Simulation summary

BaAgBi in P63/mmc
functional: DFT (r2SCAN)
shear modulus: 24 GPa
Young's modulus: 60 GPa

Rb2K2AuSb in No. 187
functional: r²SCAN+rVV10
shear modulus: 8 GPa
Young's modulus: 21 GPa

Ba3WO3(BO3)2 in No. 160
functional: DFT (r2SCAN)
shear modulus: 37 GPa
Young's modulus: 96 GPa

Tl2SnSe2 in P-3m1
functional: r²SCAN+rVV10
shear modulus: 14.4 GPa
Young's modulus: 36.9 GPa

Li2TiF6 in P-31m
functional: DFT (r2SCAN)
shear modulus: 45 GPa
Young's modulus: 111 GPa

NaSc2TaC2 in No. 194
functional: DFT (r2SCAN)
shear modulus: 33 GPa
Young's modulus: 87 GPa

TiFeBC in No. 63
functional: DFT (r2SCAN)
shear modulus: 176 GPa
Young's modulus: 417 GPa

LaPtBeH in No. 129
functional: DFT (r2SCAN)
shear modulus: 8 GPa
Young's modulus: 24 GPa

tetragonal perovskite PbVO3
functional: r²SCAN+rVV10
shear modulus: 47 GPa
Young's modulus: 116 GPa

CsNaLa2O4 in No. 11
functional: r²SCAN+rVV10
shear modulus: 28.6 GPa
Young's modulus: 75.3 GPa

WRe5B2 in No. 38
functional: DFT (r2SCAN)
shear modulus: 179 GPa
Young's modulus: 465 GPa

TeO3 in Cmcm
functional: r²SCAN+rVV10
shear modulus: 45 GPa
Young's modulus: 111 GPa

MgCuBe in No. 91
functional: DFT (r2SCAN)
shear modulus: 75 GPa
Young's modulus: 179 GPa

Mn2NiSi6 in Cmmm
functional: DFT (r2SCAN)
shear modulus: 109 GPa
Young's modulus: 263 GPa

MgMn2Ru in F-43m
functional: DFT (r2SCAN)
shear modulus: 49 GPa
Young's modulus: 129 GPa

EuReMnB6 in No. 44
functional: DFT (PBE)
shear modulus: 162 GPa
Young's modulus: 391 GPa

Ni2CdB2 in Cmmm
functional: DFT (r2SCAN)
shear modulus: 76 GPa
Young's modulus: 199 GPa

CuSi2P3 in No. 36, spin-restricted
functional: DFT (r2SCAN)
shear modulus: 65 GPa
Young's modulus: 161 GPa

CeScS2 in No. 166
functional: DFT (PBE)
shear modulus: 46 GPa
Young's modulus: 117 GPa

LuRe2 in No. 194
functional: DFT (r2SCAN)
shear modulus: 70.8 GPa
Young's modulus: 192 GPa

LaRu3B2 in No. 191
functional: DFT (r2SCAN)
shear modulus: 103 GPa
Young's modulus: 268 GPa

Sc4In2TeO12 in P1
functional: DFT (r2SCAN)
shear modulus: 76 GPa
Young's modulus: 200 GPa

LiRhIn2 in Fm-3m
functional: DFT (r2SCAN)
shear modulus: 41 GPa
Young's modulus: 109 GPa

NpTe (neptunium monotelluride) in No. 225
functional: DFT (r2SCAN)
shear modulus: 30.1 GPa
Young's modulus: 77 GPa